{"formula": "Rb4Fe2S5", "sg": "#2", "case": "neutral Cu interstitial defect (Cu_i), 44-atom cell", "xc": "PBEsol", "remark": "not the ground state; doubtful", "maximum atomic displacement in the host lattice [Å]": 0.772}
{"formula": "ZnCr2Te4", "sg": "Fd-3m", "case": "neutral Zn interstitial, 28-atom cell", "xc": "r²SCAN", "maximum atomic displacement in the host lattice [Å]": 0.188}
{"formula": "Ge15C", "sg": "#1", "case": "neutral Ge vacancy (VGe) (site 2 of 15), 32-atom cell", "xc": "r²SCAN", "maximum atomic displacement in the host lattice [Å]": 0.486}
{"formula": "RbGeSbBr6", "sg": "#149", "case": "neutral Br vacancy (VBr), 27-atom cell", "xc": "PBEsol", "maximum atomic displacement in the host lattice [Å]": 1.067}